[r²SCAN+SOC] AgBiIn4S8 in R3m: VB spin splitting = 16 meV, conduction-band spin splitting = 0.00 meV, conduction-band spin-splitting constant α = 0.06 eV Å
[r²SCAN] Ba2RhNbO6 in P63/mmc: E_above_hull = 0.0 meV atom⁻¹, cohesive energy E_c = 5.99 eV per atom, ρ = 6.84 g/cm^3
[r²SCAN+rVV10] NiMnTeS in R3m: B_0 = 37 GPa
[r²SCAN] K2Zr(AsO4)2 in P-3: m_n* parallel to the (001) plane = 1.4 m_0, c-axis electron effective mass = 27 m_0
[r²SCAN] Ba2WN3 in P-1: C44 = 36.4 GPa, C55 = 28.6 GPa, C66 = 24.2 GPa, C14 = 3.5 GPa, C15 = -4.2 GPa, C16 = -5.6 GPa
[r²SCAN] MgHf2Zr6 in P-6m2: partial DOS of Hf 5d states at E_F per eV and Hf atom = 0.67, partial DOS of Zr 4d states at E_F per eV and Zr atom = 1.03
[r²SCAN+rVV10] LiSr2InI6 in R3: formation energy from the elements = -1.49 eV per atom
[r²SCAN] EuZnH4 in Pnma: computed VBM–CBM gap = 0.42 eV
[r²SCAN] ErSi in Cmcm: lightness (L*) = 71, a* = 1, CIELAB b* (+ yellow, − blue) = -3, chroma in the CIE L*a*b* colour space = 3
[r²SCAN] Ba3Zn2 in P4/mbm: mean Bader effective charge Q_B of Ba = 0.86 e, mean Bader effective charge Q_B of Zn = -1.21 e
[r²SCAN] Nb2MoMn in Pmma: mean Bader effective charge Q_B of Nb = 0.55 e, mean Bader effective charge Q_B of Mo = -0.65 e, mean Bader effective charge Q_B of Mn = -0.46 e
[r²SCAN] BaMg10Au2 in Fmmm: lightness (L*) = 90, a* = -1, CIELAB b* (+ yellow, − blue) = 2, chroma in the CIE L*a*b* colour space = 2
[r²SCAN+U+rVV10 shifted to the HSE06 gap] TlMnPuBr6 in P-31c: direct absorption edge (α = 1 μm⁻¹) = 4.67 eV, computed absorption threshold measured from the band-gap energy = 1.58 eV, direct absorption edge (α = 10 μm⁻¹) = 5.53 eV, direct absorption coefficient at 589 nm = 0.00 per μm, ideal solar cell efficiency η (thickness L = 0.5 μm, direct absorption) = 0.7 %
[r²SCAN+U shifted to the HSE06 gap] Fr2KNiF6 in I4/mmm: direct absorption edge (α = 1 μm⁻¹) = 4.16 eV, computed absorption threshold measured from the band-gap energy = 1.06 eV, direct absorption edge (α = 10 μm⁻¹) = 5.23 eV, direct absorption coefficient at 589 nm = 0.00 per μm, ideal solar cell efficiency η (thickness L = 0.5 μm, direct absorption) = 0.7 %
[r²SCAN shifted to the HSE06 gap] K4PbNp3O12 in Im-3m: long-wavelength limit of the optical refractive index n_∞ = 2.14, high-frequency dielectric constant ε_∞ = 4.58, 589 nm refractive index = 2.24, Abbe number (ν_d) = 15, direct absorption edge (α = 1 μm⁻¹) = 3.53 eV, computed absorption threshold measured from the band-gap energy = 0.60 eV
[r²SCAN] Pd9ZnSb2 in P4/mmm: average atomic basin volume of palladium from Bader analysis = 15.8 Å^3, average atomic basin volume of zinc from Bader analysis = 11.7 Å^3, average atomic basin volume of antimony from Bader analysis = 16.8 Å^3